We ran DD-PBE0 + transition-state theory with r2SCAN prefactors on missing oxygen atom in a low-density amorphous InGaZnO4 network of 5.53 g/cm³ (mean over samples) (remark: a learned potential made the glass; not checked against measurements) and found that its log₁₀ D_q (cm² s⁻¹), q = +2, at 100 °C is -20.7, its log₁₀ D_q (cm² s⁻¹), q = +2, at 200 °C is -16.7, its log₁₀ D_q (cm² s⁻¹), q = +2, at 300 °C is -14.1 and its log₁₀ D_q (cm² s⁻¹), q = +2, at 400 °C is -12.2.